Simulation summary

AgCo2Ni (P3m1), -0.5% uniaxial strain parallel to [0001] by EAM (force field) → strain energy 0.178 meV atom⁻¹, uniaxial tensile stress (negative in compression) -0.904 GPa
CdMg2O6Zn3 (Cm), biaxial ε∥ = -0.5%, (001) plane by MACE-MPA-0 (machine-learned potential) → strain energy 0.215 meV atom⁻¹, average in-plane stress (σxx + σyy)/2 (tensile > 0) -0.534 GPa
AlB3N2P2 (P3m1), +1.2% biaxial strain in the (0001) plane by r²SCAN+D3(BJ) (remark: doubtful) → strain energy 5.965 meV atom⁻¹
Mo5Ta (Cmmm), biaxial ε∥ = +2%, (001) plane by MACE-MPA-0 (machine-learned potential) → strain energy 22.27 meV atom⁻¹, average in-plane stress (σxx + σyy)/2 (tensile > 0) 10.64 GPa
InNb6Pb (Pm-3), +3% biaxial strain parallel to (001), zero out-of-plane strain by PET-OMAD-S (machine-learned potential) → strain energy 31.14 meV atom⁻¹, average in-plane stress (σxx + σyy)/2 (tensile > 0) 8.326 GPa
CdI2, sheet, -1% biaxial strain in its plane by PW91 → strain energy 1.340 meV atom⁻¹, avg. in-plane σ2D (tension > 0) -0.359 N/m
CuMo9Ti2 (C2/m), under +2.25% shear between [100] and [001] by EAM (force field) → strain energy 2.559 meV atom⁻¹, shearing stress (τ) 2.311 GPa
CaCu2S4Zr (Pc), +3.6% biaxial strain parallel to (100), zero out-of-plane strain by PBEsol → strain energy 25.35 meV atom⁻¹, average in-plane stress (σxx + σyy)/2 (tensile > 0) 5.974 GPa
AlB2 (P6/mmm), +2.25% biaxial strain in the (10-10) plane, other dimensions held by PBEsol → strain energy 12.12 meV atom⁻¹, average in-plane stress (σxx + σyy)/2 (tensile > 0) 9.716 GPa
MgZnO2 (R-3m), -0.5% uniaxial strain along [11-20] by MACE-MPA-0 (machine-learned potential) → strain energy 0.176 meV atom⁻¹, uniaxial tensile stress (negative in compression) -1.145 GPa
HfZrGe2O8 (P2), -1% biaxial strain in the (100) plane by PET-MAD-S 1.6 (machine-learned potential) → strain energy 1.656 meV atom⁻¹, average in-plane stress (σxx + σyy)/2 (tensile > 0) -2.225 GPa
BrCsI2Sn (P4/mmm), biaxial ε∥ = +0.8%, (001) plane by LDA (remark: doubtful) → strain energy 0.847 meV atom⁻¹
GeSi12Sn (R3m), biaxial ε∥ = +1.5%, (0001) plane by GFN1-xTB (tight binding) → strain energy 4.909 meV atom⁻¹, average in-plane stress (σxx + σyy)/2 (tensile > 0) 2.287 GPa
wurtzite indium(III) antimonide, biaxial ε∥ = -1.5%, (0001) plane by PET-OMAD-S+D3(BJ) (machine-learned potential) → strain energy 4.018 meV atom⁻¹, average in-plane stress (σxx + σyy)/2 (tensile > 0) -1.360 GPa
BiTeCl, sheet, +0.8% uniaxial strain along a shortest lattice vector by PBE+D3 → strain energy 0.435 meV atom⁻¹, 2D uniaxial stress σ (positive in tension) 0.253 N/m
HfZrO4 (Pc), -0.8% uniaxial strain along [001] by PBEsol → strain energy 0.762 meV atom⁻¹, uniaxial tensile stress (negative in compression) -2.547 GPa